{"compound": "pristine Cu(111)", "system": "inhibitor layer of butylphosphonic acid (bound by BuPO3H2 → PC4H10O3* + ½ H2), slab cell with a surface area of 1.48 nm²", "method": "r²SCAN+rVV10", "remark": "this method missed its lab check on layers' densities and losses", "ΔE per molecule added, θ = 0 → 0.7 nm⁻² [eV]": -1.50, "ΔE per molecule added, θ = 0.7 → 1.3 nm⁻² [eV]": -1.90, "ΔE per molecule added, θ = 1.3 → 2 nm⁻² [eV]": -2.32, "ΔE per molecule added, θ = 2 → 2.7 nm⁻² [eV]": -1.86, "ΔE per molecule added, θ = 2.7 → 3.4 nm⁻² [eV]": -1.74, "ΔE per molecule added, θ = 3.4 → 4 nm⁻² [eV]": -1.80}